Simulation summary

According to rev-vdW-DF2, the point defect Mo_Sn in 1T-SnSe₂ (space group P3̄m1) (substituted fraction x = 1/9) (remark: doubtful: it relaxed to a cell whose proportions differ from the given one's by over 8%) has a substitution energy of 0.4 eV.

At the vdW-DF2 level, the point defect Fe_Pt (site 2 of 2) in ordered HfPtSe₁.₅Te₂.₅ (space group P1) (substituted fraction x = 1/4) (remark: doubtful: it includes the strain energy of another functional's geometry) shows a substitution energy of 0.7 eV.

At the PET-OMat-S (machine-learned potential) level, the point defect Ni_Si in Ti₃FeAl₃Si₂ (titanium iron aluminum silicide) (space group P31m) (substituted fraction x = 1/6) shows a substitution energy of 0.3 eV.

According to HSE06, the point defect In_Ta in α-Ta₂C (space group P3̄m1) (substituted fraction x = 1/18) (remark: doubtful: it includes the strain energy of another functional's geometry) has a substitution energy of 3.7 eV.

At the SevenNet-l3i5 (machine-learned potential) level, the point defect Zr_Y in Y₂Pt₉Sb (yttrium platinum antimonide) (space group P4/mmm) (substituted fraction x = 1/4) shows a substitution energy of -0.2 eV.

According to BEEF-vdW, the point defect S_Se (site 1 of 2) in Y₅PtSe₄ (yttrium platinum selenide) (space group Fmmm) (substituted fraction x = 1/12) (remark: doubtful: it includes the strain energy of another functional's geometry) has a substitution energy of -0.5 eV.

At the r²SCAN level, Hf substituting for Ta (site 2 of 2) in TaSi2C3 (space group Cm) (1 in 6) shows a substitution energy of -0.9 eV.

According to SevenNet-0 (machine-learned potential), the point defect O_Se (site 2 of 2) in 4H(b)-TaSe₂ (substituted fraction x = 1/24) (remark: doubtful: it includes the strain energy of another functional's geometry) has a substitution energy of -2.2 eV.

According to r²SCAN, the point defect Ta_Cd in Cd1 Cu2 S4 Si1 (space group Pmn2₁) (substituted fraction x = 1/4) has a substitution energy of 2.6 eV.

At the r²SCAN level, the point defect S_C in hexagonal WC (space group P6̄m2) (substituted fraction x = 1/18) shows a substitution energy of 0.8 eV.

At the MACE-MPA-0 (machine-learned potential) level, the point defect P_Si (site 2 of 8) in Ge2 Si4 Sn1 (space group C2) (substituted fraction x = 1/16) shows a substitution energy of -0.1 eV.

According to PBEsol, the point defect Pt_Rh in Mg-Nb-Rh-In compound Mg₂NbRh₄In (space group P4/mmm) (substituted fraction x = 1/16) has a substitution energy of 0.0 eV.

At the SevenNet-l3i5 (machine-learned potential) level, Zn substituting for Ga in CuHg2GaSe4 (space group I-4) (1 in 5) shows a substitution energy of 0.3 eV.

According to PBEsol, the point defect Be_Zn in kesterite Cu₂ZnGeS₄ (space group I4̄) (substituted fraction x = 1/4) has a substitution energy of -0.4 eV.

According to r²SCAN, the point defect Si_Sb (next to 3 Ga and 1 In) in InGa₅Sb₆ (indium gallium antimonide) (space group P2) (substituted fraction x = 1/12) (remark: doubtful) has a substitution energy of 0.9 eV.

According to r2SCAN+SOC, the point defect Ge_Pb (site 4 of 4) in Pb4 S3 Se2 Sn1 (space group Imm2) (substituted fraction x = 1/12) (remark: doubtful: it includes the strain energy of another functional's geometry) has a substitution energy of 0.9 eV.

According to PBEsol, the point defect Fe_Si in D03 Mn₃Si (substituted fraction x = 1/8) (remark: doubtful) has a substitution energy of 2.2 eV.

According to AM05, the point defect Hf_Ti (5-fold site) in Ti₂Ge (titanium germanide) (space group P4/nmm) (substituted fraction x = 1/16) (remark: doubtful: it includes the strain energy of another functional's geometry) has a substitution energy of -0.2 eV.

According to optPBE-vdW, the point defect Al_Si in Ge5 Si1 (space group P31m) (substituted fraction x = 1/6) (remark: doubtful) has a substitution energy of 0.0 eV.

At the r2SCAN+D3(BJ)-ATM level, Cd substituting for Ga (site 4 of 5) in Ga5AlNP5 (space group Pm) (1 in 10) shows a substitution energy of 1.8 eV.